- AlCr₁₂Rh₇O₄₈ [P1]: r2SCAN+U calculated minimum direct energy gap 1.02 eV, calculated Eg (with SOC) 0.94 eV
- CsDySb₂Te₅ [Pnma]: HSE (remark: 4f levels left out) calculated minimum direct energy gap 1.32 eV
- ordered In₀.₂₅Al₀.₇₅As [I4̄2m]: HSE calculated minimum direct energy gap 2.17 eV, calculated Eg (with SOC) 2.02 eV
- ZnPd₃O₇ [R3̄]: PBE0 calculated minimum direct energy gap 3.70 eV, density ρ 6.38 g/cc, formation energy ΔEcp relative to the most competing phases 105 meV per atom